m-zirconium oxide, complex of hafnium incorporated on the zirconium sublattice and fluorine incorporated on the oxygen sublattice, charge +1, on the O site with 3 Zr at 2.05 to 2.16 Å, atom: Hf with 6 O at 2.04 to 2.22 Å and 1 F at 2.15 Å, part of the defect
functional: r²SCAN
Bader charge of Hf (ground state): 2.65 e

TiN(111)/o-Hf₀.₅Zr₀.₅O₂/TiN(111) capacitor with 5.6 excess O atoms/nm², Hf atom (bonded to 6 O at 2.05 to 2.37 Å and 1 N at 2.09 Å; bonded to the added N; 2.8 Å into the orthorhombic Hf0.5Zr0.5O2 from the electrode's outer plane that the polarization points towards) at interstitial N (1.5 Å outside the electrode's outer plane that the polarization points towards) in a stack
functional: r²SCAN
remark: one small model of the interface; the oxide has a head-to-head domain wall; includes a wider rearrangement of the stack
Bader charge of Hf (ground state): 2.60 e
gain of electrons on the atom with a core hole (in the bands within about 1 eV of the Fermi level): 0.57

F-terminated amorphous SiO₂ (4.1 F nm⁻²), Hf atom (bonded to 4 F, and to 2 O of the surface) of intact adsorbed HfF4, adsorption density 0.69 nm⁻²
functional: r²SCAN on r²SCAN+rVV10 geometries
remark: one small patch, and a learned potential made the glass; the surface is metastable, as it has a lower form
Bader charge of Hf (ground state): 2.71 e
Bader charge of Hf (with the core hole, counting its charge): 2.98 e
adsorbate's gain of Bader electrons with the core hole (which overstates the charge transfer): 0.16

aminated monoclinic HfO2(001), with 3.8 bridging NH2 and 3.8 bridging OH per nm², surface Hf atom (bonded to 6 O and N, and to F of the adsorbate; 1.4 Å below the adsorbate-free surface's top heavy atom) beside reacted XeF2 (split into Xe (with no bond to the surface) and 2 × F (on Hf)), coverage 0.95 per nm²
functional: r²SCAN on r²SCAN+rVV10 geometries
remark: the surface is metastable, as it has a lower form; other products may be lower
Bader charge of Hf (ground state): 2.68 e
Bader charge of Hf (with the core hole, counting its charge): 2.81 e

monoclinic-phase HfO₂(010) capacitor with W(110) electrodes and 5.6 excess O atoms per nm², Hf atom (bonded to 6 O at 2.02 to 2.34 Å and 1 C at 2.23 Å; bonded to the added C; 3.1 Å into the monoclinic HfO2(010) from the electrode's outer plane) at C on O's site (1.5 Å outside the electrode's outer plane) in a stack
functional: r²SCAN
remark: one small model of the interface
Bader charge of Hf (ground state): 2.60 e
gain of electrons on the atom with a core hole (in the bands within about 1 eV of the Fermi level): 0.37

cubic ruthenium monoaluminide (RuAl) in Pm-3m, hafnium diffusion by exchange with a vacancy, substituting for Al, as a complex with a vacant Al site
functional: r²SCAN
remark: a structure wasn't relaxed in its final electronic state
Bader charge of Hf (at the transition state): 1.58 e
magnetic moment of Hf (at the transition state): 0.01 μB
relaxation volume (at the transition state): 6.8 Å³
shortest Hf-Ru distance (at the transition state): 2.46 Å

alpha-aluminium oxide, complex of hafnium incorporated on the aluminum sublattice and carbon incorporated on the oxygen sublattice, charge +1, atom: Hf with 5 O at 1.97 to 2.20 Å and 1 C at 2.17 Å, part of the defect
functional: r²SCAN
Bader charge of Hf (ground state): 2.48 e